Calculated properties

At the MACE-MPA-0 (machine-learned potential) level, Zn substituting for In in a sheet of InGaSSe (1-in-9 replacement) shows an energy of substitution of 0.23 eV.
At the PET-MAD-S 1.6 (machine-learned potential) level, P substituting for S in SnGe$_{2}$SSe$_{2}$ (space group P3m1) (1-in-4 replacement) (remark: doubtful: it relaxed to a cell whose proportions differ from the given one's by over 8%) shows an energy of substitution of 0.97 eV.
At the DFT (PBE) level, Cd substituting for In in In$_{2}$Ga$_{4}$P$_{3}$Sb$_{3}$ (space group Pmm2) (1-in-4 replacement) (remark: doubtful: it includes the strain energy of another functional's geometry) shows an energy of substitution of 0.14 eV.
At the DFT (PBE) level, Sn substituting for Cd (site 2 of 2) in CdZnO$_{2}$ (space group P3m1) (1-in-8 replacement) (remark: doubtful: it includes the strain energy of another functional's geometry) shows an energy of substitution of -0.80 eV.
At the r2SCAN+rVV10 level, Sb substituting for Te in a sheet of molybdenum(IV) telluride (1-in-24 replacement) shows an energy of substitution of 1.35 eV.
According to DFT (r2SCAN), Pd substituting for Cu (6-fold site) in Ba$_{2}$NaAgCu$_{2}$O$_{4}$ (space group P-1) (1-in-6 replacement) (remark: doubtful: it includes the strain energy of another functional's geometry) has an energy of substitution of 1.00 eV.
At the DFT (LDA) level, Bi substituting for Ge in SnGeSTe (space group R3m) (1-in-7 replacement) (remark: doubtful: it includes the strain energy of another functional's geometry) shows an energy of substitution of 0.57 eV.
According to DFT (PBE), Bi substituting for Pb (site 2 of 2) in lead zirconate titanate 50/50 (space group P4mm) (1-in-8 replacement) has an energy of substitution of 1.20 eV.
At the SevenNet-0 (machine-learned potential) level, As substituting for Sb (site 4 of 8) in In$_{3}$Al$_{5}$Sb$_{8}$ (space group Pm) (1-in-16 replacement) shows an energy of substitution of -0.32 eV.
At the PET-OMat-S+D3(BJ) (machine-learned potential) level, In substituting for Ti in zirconium titanate (space group I-4m2) (1-in-5 replacement) shows an energy of substitution of 5.84 eV.
At the DFT (PBEsol) level, S substituting for N (site 2 of 4) in WMoN$_{2}$ (space group P3m1) (1-in-16 replacement) (remark: doubtful: it includes the strain energy of another functional's geometry) shows an energy of substitution of 2.36 eV.
According to DFT (r2SCAN), Hg substituting for In in InAg$_{3}$O$_{2}$ (space group R-3m) (1-in-4 replacement) (remark: doubtful: it includes the strain energy of another functional's geometry) has an energy of substitution of 0.62 eV.